First-principles data

Calculations on a surface Ge atom (bonded to 3 Ge, and to Br of the adsorbate; 0.5 Å below the adsorbate-free surface's top heavy atom) beside reacted HBr (split into Br (on Ge) and H (on Ge)) on bare Ge(100), with buckled dimers (p(2×2)) (coverage 0.78 per nm²) with PBEsol ΔSCF on r2SCAN+rVV10 geometries (remark: its lab check passed, but had no case like this; a 3p hole stands in for the 3d one; other products may be lower) yield a Ge 3d5/2 BE (vs. E$_{vac}$ of the adsorbate-free surface, one-point calibration to experiment) of 34.16 eV and a Ge 3d5/2 relative binding energy (substrate line set to zero) of 0.34 eV. Calculations on a surface Ge atom (bonded to Cl and 3 Si; 2.1 Å below the surface's top heavy atom) of Si$_{0.5}$Ge$_{0.5}$(100)-(2×1) slab whose dimer atoms each carry one Cl with r2SCAN ΔSCF on r2SCAN+rVV10 geometries (remark: one random arrangement of the alloy; a 3p hole stands in for the 3d one) yield a Ge 3d5/2 BE (vs. E$_{vac}$, one-point calibration to experiment) of 35.52 eV, a Ge 3d5/2 relative binding energy (substrate line set to zero) of 0.54 eV, an initial-state part of BE(Ge 3d5/2) − BE(substrate Ge 3d5/2) of 0.32 eV and a final-state (screening) contribution to the Ge 3d5/2 binding energy shift from the substrate line of 0.22 eV.